Computed values

Crystal; Case; Method; Remark; Reverse barrier height, E_b,rev, from products at infinite separation on the surface [eV]
SiH3CH3(ads) → SiH2CH3(ads) + H(ads) on Si-terminated NbSi2(10-12), CH3-precovered at 7.8 nm⁻²; 1.53 nm² cell; r2SCAN+rVV10//rev-vdW-DF2; "the same calculation in rev-vdW-DF2 missed its lab check on clean surfaces' barriers; the surface itself rearranges; the layer rearranges into a higher form than its reference, and a lower one may exist; an adsorbed state may be short-lived; the barrier may be far too high, as the path may not begin at the reactant's lowest pose; may include a further rebuilding of the surface"; 0.48